Simulation summary

At the r²SCAN+U level, Fe$_3$MgO$_{12}$P$_3$ (P1, triclinic) shows an electron effective mass at 7° from the b axis of 20 m0 and an electron effective mass at 8° from the normal to the bc plane of 30 m0.
According to r²SCAN+U+rVV10, Br$_6$Cs$_2$FeHg (I4/mmm, tetragonal) has a m$_e$* in the ab plane of 0.52 m0 and an electron effective mass along c of 1.1 m0.
According to r²SCAN+U, FeO$_{15}$Sr$_5$Ti$_4$ (C2/m, monoclinic) has a m$_e$* at 15° from a of 3.7 m0, an electron effective mass m$_e$* along the b direction of 24 m0 and an effective electron mass at 15° to the ab-plane normal of 24 m0.
According to r2SCAN, Ba$_5$Nb$_2$O$_{11}$ (C2/c, monoclinic) has an effective electron mass at 10° to the ab-plane normal of 1.3 m0, an electron effective mass m$_e$* along the b direction of 2.7 m0 and a m$_e$* at 10° from a of 4.5 m0.
According to r2SCAN, ordered In$_{0.5}$Al$_{0.5}$N (Pna2$_1$, orthorhombic) has an electron effective mass along c of 0.21 m0, an electron effective mass m$_e$* along the b direction of 0.22 m0 and a m$_e$* along a of 0.24 m0.
At the r2SCAN level, Ga$_2$MnO$_8$Po (Cmmm, orthorhombic) shows a m$_e$* along a of 0.35 m0, an electron effective mass along c of 0.40 m0 and an electron effective mass m$_e$* along the b direction of 0.40 m0.
At the r2SCAN level, O$_{12}$P$_2$SSn$_2$ (Cc, monoclinic) shows an electron effective mass m$_e$* along the b direction of 0.50 m0, an electron mass 8° off the c-axis of 0.55 m0 and an electron effective mass at 8° from the normal to the bc plane of 0.66 m0.
According to r2SCAN, AcCa$_2$O$_6$Sb (Pc, monoclinic) has an electron effective mass m$_e$* along the b direction of 0.45 m0, a m$_e$* at 8° from a of 0.47 m0 and an effective electron mass at 8° to the ab-plane normal of 0.48 m0.
At the r²SCAN+rVV10 level, BiSe$_2$ (bismuth diselenide) (C2/m, monoclinic) shows an electron mass 4° off the c-axis of 0.11 m0, an electron effective mass m$_e$* along the b direction of 0.59 m0 and an electron effective mass at 4° from the normal to the bc plane of 0.79 m0.
According to r2SCAN, NaO$_6$ScSe$_2$ (Pnma, orthorhombic) has an electron effective mass m$_e$* along the b direction of 3.5 m0, an electron effective mass along c of 6.0 m0 and a m$_e$* along a of 6.2 m0.
According to r²SCAN+rVV10, AgCl$_5$S (Imma, orthorhombic) has an electron effective mass m$_e$* along the b direction of 0.18 m0, a m$_e$* along a of 2.6 m0 and an electron effective mass along c of 49 m0.
According to r2SCAN, Pb(OH)$_2$ (lead dihydroxide) (Cm, monoclinic) has an electron effective mass m$_e$* along the b direction of 0.42 m0, an electron mass 6° off the c-axis of 0.49 m0 and an electron effective mass at 6° from the normal to the bc plane of 0.58 m0.
At the r²SCAN+U level, Bi6FeP2O14F2 (C2/c) shows an electron effective mass m$_e$* along the b direction of 0.44 m0, a m$_e$* at 4° from a of 0.45 m0 and an effective electron mass at 4° to the ab-plane normal of 1.3 m0.
At the r2SCAN level, BaZn(SO4)2 (P-3) shows a m$_e$* in the ab plane of 0.53 m0 and an electron effective mass along c of 0.54 m0.
At the r²SCAN+rVV10 level, Ba4Ga2Te2S5 (P4/mbm) shows a m$_e$* in the ab plane of 1.2 m0 and an electron effective mass along c of 0.68 m0.
At the r²SCAN+rVV10 level, Cs$_2$GdNaSb$_2$ (Ibam, orthorhombic) shows an electron effective mass along c of 1.2 m0, a m$_e$* along a of 2.0 m0 and an electron effective mass m$_e$* along the b direction of 10 m0.
At the r²SCAN+rVV10 level, KP$_2$Pa (R$\bar{3}$m, rhombohedral) shows a m$_e$* in the ab plane of 6.5 m0 and an electron effective mass along c of 2.6 m0.
At the r²SCAN+U level, FeHfLi$_4$O$_6$ (C2, monoclinic) shows an electron effective mass m$_e$* along the b direction of 3.1 m0, an electron mass 7° off the c-axis of 3.6 m0 and an electron effective mass at 7° from the normal to the bc plane of 8.7 m0.
According to r2SCAN, ZrTiO4 (I41md) has a m$_e$* in the ab plane of 2.0 m0 and an electron effective mass along c of 2.6 m0.
According to r2SCAN, HO$_6$P$_2$Rb (C2/c, monoclinic) has an effective electron mass at 13° to the ab-plane normal of 0.51 m0, an electron effective mass m$_e$* along the b direction of 0.55 m0 and a m$_e$* at 13° from a of 0.58 m0.
At the r²SCAN+rVV10 level, Cm$_4$O$_3$Br$_4$ (Pmm2, orthorhombic) shows an electron effective mass m$_e$* along the b direction of 1.5 m0, a m$_e$* along a of 1.7 m0 and an electron effective mass along c of 14 m0.
At the r2SCAN level, O$_8$P$_2$SmTb (I$\bar{4}$m2, tetragonal) shows a m$_e$* in the ab plane of 1.7 m0 and an electron effective mass along c of 1.9 m0.
According to r2SCAN, YScV2O8 (I-4m2) has a m$_e$* in the ab plane of 1.4 m0 and an electron effective mass along c of 0.97 m0.
At the r²SCAN+rVV10 level, BrCsI$_2$Pb (I4/mcm, tetragonal) shows a m$_e$* in the ab plane of 0.28 m0 and an electron effective mass along c of 0.29 m0.
According to r2SCAN, Be$_2$O$_7$Rb$_2$Si$_2$ (Pnn2, orthorhombic) has an electron effective mass m$_e$* along the b direction of 0.46 m0, an electron effective mass along c of 0.53 m0 and a m$_e$* along a of 0.54 m0.
According to r2SCAN, alpha-potassium aluminium hydride has an electron effective mass m$_e$* along the b direction of 0.66 m0, an electron effective mass along c of 0.67 m0 and a m$_e$* along a of 1.1 m0.
According to r2SCAN, Nb$_2$O$_8$ZnZr (P2, monoclinic) has an electron m* at 15° relative to [10$\bar{1}$] of 1.8 m0, an electron m* at 18° relative to [101] of 2.5 m0 and an electron effective mass m$_e$* along the b direction of 5.7 m0.
According to r2SCAN, AgCu$_2$F$_8$La (I$\bar{4}$, tetragonal) has a m$_e$* in the ab plane of 5.7 m0.
According to r2SCAN, Li2Hg(HF2)F4 (C2/m) has an electron effective mass m$_e$* along the b direction of 5.4 m0 and an electron m* at 21° relative to [101] of 5.6 m0.
At the r2SCAN level, KBaPuO4 (I4mm) shows a m$_e$* in the ab plane of 5.6 m0.
According to r²SCAN+U, orthorhombic CdCsF6Mo (Imma) has a m$_e$* along a of 0.55 m0, an electron effective mass along c of 0.60 m0 and an electron effective mass m$_e$* along the b direction of 0.68 m0.
According to r²SCAN+rVV10, Br$_4$ClI$_3$K$_8$ (R$\bar{3}$m, rhombohedral) has a m$_e$* in the ab plane of 0.39 m0 and an electron effective mass along c of 0.38 m0.